Calculated properties

At the transition-state theory on r2SCAN+rVV10 level, the reaction OH* + CF3COOH → O2CCF3* + H2O on methylated a-SiO₂ representing SiOCH, with surface densities of 2.8 nm⁻² for Si-CH₃ and 1.4 nm⁻² for OH (10 Pa gas pressure, 1.45 nm² cell) (remark: this method missed its lab check on sticking probabilities; one patch of a glass that a learned potential made; the slab may have a lower form) shows an Arrhenius activation energy of the surface reaction starting from the adsorbed state at 250 °C of 1.02 eV, a log10(A / s⁻¹) for the reaction from the adsorbed state at 250 °C of 12.2, a decadic logarithm of the rate coefficient in s⁻¹ for reaction out of the adsorbed state at 250 °C of 2.4, a log10 of the rate constant of the reverse reaction in s⁻¹ at 250 °C of 5.1 and a log10 of the reaction probability at 250 °C of -8.1.